First-principles data

Compound; Symmetry; Case; Functional; Remark; Highest Γ-point phonon frequency [cm⁻¹]
tetragonal CsVSb (cesium vanadium antimonide); P4/nmm; -; SevenNet-l3i5 (machine-learned potential); without LO-TO splitting; 193
LaNi2SiN; Cmcm; -; MACE-MPA-0 (machine-learned potential); without LO-TO splitting; 434
In7P4As3; R3m; R3m order with 29% unlike pairs; GFN1-xTB (tight binding); without LO-TO splitting; 349
CoPt7; Fm-3m; -; SevenNet-0 (machine-learned potential); without LO-TO splitting; 140
rhombohedral Y2AsTe; R-3m; -; GGA-PBEsol; without LO-TO splitting; 214
rhombohedral RbOsF6 (rubidium osmium fluoride); R-3m; -; GGA-PBEsol; without LO-TO splitting; 659
tetragonal intermetallic Cr4Ga; I4/m; -; PET-OMat-S (machine-learned potential); without LO-TO splitting; 316
orthorhombic La2SbS; Imma; -; MACE-MPA-0 (machine-learned potential); without LO-TO splitting; 199
cubic CsRbNaYCl6; F-43m; biaxially strained by -1.6% in the (001) plane; GGA-PBEsol; without LO-TO splitting; 300
AuCd4; I4/m; -; GGA-PBEsol; without LO-TO splitting; 131
triclinic C4H12I4N2; P-1; under 6 GPa; HSE; without LO-TO splitting; 3287
orthorhombic intermetallic NbRuMo4; Cmmm; -; GGA-PBEsol; without LO-TO splitting; 259